DFT results

monoclinic MoO$_8$RbVZn$_2$ (20$\bar{1}$) (space group P2$_1$/c, monoclinic)
functional: the study of adsorption in BEEF-vdW (on RPBE's structures)
Bayesian error estimate for the H$_2$O adsorption energy (BEEF-vdW): 0.20 eV
Bayesian error estimate for the NH$_3$ adsorption energy (BEEF-vdW): 0.18 eV
BEEF-vdW error estimate for the adsorption energy of H$_2$O relative to that of NH$_3$: 0.09 eV